Q: What does r2SCAN+D3(BJ) give for Li$_5$CuO$_4$ (space group P$\bar{1}$, triclinic)?
A: The V/N is 8.5 Å³ per atom.

Task: estimate the LDA result for a Li substitutional on Na (Li$_{\mathrm{Na}}$) in NaO$_4$I (space group C2/c, monoclinic) (site fraction 1/4).
Answer: calculated largest spacing between adjacent energy levels near the Fermi level 2.026 eV and calculated energy of the lowest unoccupied state relative to the highest occupied state 2.026 eV

Task: estimate the HSE06 result for the (11$\bar{2}$0) surface plane of IrCo$_2$AgAl$_4$ (space group R$\bar{3}$m, rhombohedral) (8.4-Å-thick slab).
Answer: average DOS within approximately ±0.2 eV of the Fermi level 0.324 states/eV per atom

Q: What does PBEsol give for the (110) surface of ScTe (space group P4/nmm) (14.1 Å film)?
A: The average DOS within approximately ±0.2 eV of the Fermi level is 0.656 states/eV per atom.

Q: What does HSEsol give for a Cl substitutional on S (Cl$_{\mathrm{S}}$) (4-fold site) in trivanadium tetrasulfide (space group P6$_3$/m, hexagonal) (dopant: Cl, 6.25%)?
A: The average DOS within approximately ±0.4 eV of the Fermi level is 0.186 states/eV per atom.

Q: What does PET-OMat-S (machine-learned potential) give for Rb2PdCl3I (space group Amm2)?
A: The E$_f$ is -1.44 eV per atom.

Q: What does r²SCAN give for a neutral Al antisite on the Sc site (Al$_{\mathrm{Sc}}$) in Sc$_2$Ga$_2$Al (space group P4/mbm, tetragonal) (30-atom cell, μ$_i$ = μ$_i$(pure element))?
A: The ΔE$_f$ is 2.11 eV.

Q: What does r²SCAN give for a Cu substitutional on Ru (Cu$_{\mathrm{Ru}}$) in CsCl-type ruthenium monosilicide (site fraction 1/16)?
A: The unit-cell edge length a is 2.914 Å, the average distance from the dopant site to its 8 nearest neighbors is 2.505 Å and the change in cell volume per atom is -0.021 %.

Task: estimate the r²SCAN result for La$_2$Rh$_3$Au (space group R$\bar{3}$m, rhombohedral).
Answer: unit-cell edge length a 5.537 Å and unit-cell parameter c 13.18 Å

Q: What does HSE12s give for IrGeSe (space group P2$_1$, monoclinic)?
A: The calculated direct band gap is 1.520 eV.

Q: What does PBEsol+D3(BJ) give for P substituting for O (site 2 of 3) in BaSn2O3 (space group Pca21) (1 in 12)?
A: The calculated largest spacing between adjacent energy levels near the Fermi level is 0.896 eV and the calculated energy of the lowest unoccupied state relative to the highest occupied state is 0.000 eV.

Q: What does r²SCAN give for the (11$\bar{2}$0) surface plane of FrLuS$_2$ (space group P6$_3$/mmc, hexagonal) (7.9-Å-thick slab)?
A: The surface energy is 0.48 J/m².

Task: estimate the r²SCAN result for a P substitutional on O (P$_{\mathrm{O}}$) (site 1 of 2) in paramelaconite (Cu$_4$O$_3$) (site fraction 1/12).
Answer: substitutional energy 3.39 eV

Q: What does PBEsol+D3(BJ) give for the (100) surface plane of ordered Cd$_{0.6}$Hg$_{0.4}$Se$_{0.2}$Te$_{0.8}$ (space group Imm2, orthorhombic) (6.8-Å-thick slab)?
A: The ionization potential (IP) is 5.11 eV.

Task: estimate the LDA result for a Ga substitutional on Mg (Ga$_{\mathrm{Mg}}$) (site 1 of 4) in Mg$_9$In$_2$Al (space group P4/mmm, tetragonal) (site fraction 1/36).
Answer: average DOS within approximately ±0.4 eV of the Fermi level 0.392 states/eV per atom

Task: estimate the r2SCAN+rVV10 result for a neutral Cl vacancy (site 2 of 2) in K2TlCl3 (space group Immm) (30-atom cell).
Answer: net magnetic moment of the simulation cell (spin only) 1 μB and highest spin magnetic moment among all atomic sites 0.139 μB

Q: What does SCAN give for a neutral Al antisite on the Ir site (Al$_{\mathrm{Ir}}$) in IrCoNi$_2$Al$_4$ (space group I4mm, tetragonal) (32 atoms per supercell)?
A: The average DOS within approximately ±0.4 eV of the Fermi level is 0.455 states/eV per atom.

Task: estimate the r²SCAN result for FePd$_6$Au$_5$ (space group Cmmm, orthorhombic).
Answer: lowest zone-center optical phonon frequency (negative if imaginary) 75.19 cm⁻¹

Task: estimate the HSE06 result for the (10$\bar{1}$1) surface plane of CoCu (space group R$\bar{3}$m, rhombohedral) (4.3-Å-thick slab) (remark: doubtful: the run may have ended in a false, metastable or unconverged electronic or spin state).
Answer: net spin moment 0.99 Bohr magnetons per atom

Task: estimate the BLYP result for a Rb substitutional on Ba (Rb$_{\mathrm{Ba}}$) in Ruddlesden-Popper Ba$_2$ZrO$_4$ (site fraction 1/10).
Answer: net magnetic moment of the simulation cell (spin only) 0.969 μB and highest spin magnetic moment among all atomic sites 0.087 μB

Q: What does HISS give for the (010) surface plane of strontium iron niobate (space group P2$_1$/c, monoclinic) (8.3-Å-thick slab) (remark: not the ground state)?
A: The net spin moment is 0.50 Bohr magnetons per atom.

Q: What does HSE06 give for the (0001) surface plane of EuCd$_2$Sb$_2$ (space group P$\bar{3}$m1, trigonal) (14.9-Å-thick slab)?
A: The ionization potential (IP) is 4.14 eV.

Task: estimate the r²SCAN result for a Ge substitutional on C (Ge$_{\mathrm{C}}$) (next to 3 V and 3 Zr) in Zr$_3$V$_2$C$_5$ (space group C2/m, monoclinic) (site fraction 1/15) (remark: doubtful: the result may have an error that comes from the set-up or the analysis).
Answer: average distance from the dopant site to its 6 nearest neighbors 2.488 Å

Q: What does r2SCAN+rVV10 give for Cl substituting for O (next to 2 Cu) in Sr2CuO3 (space group Immm) (1 in 15)?
A: The average DOS within approximately ±0.4 eV of the Fermi level is 0.156 states/eV per atom.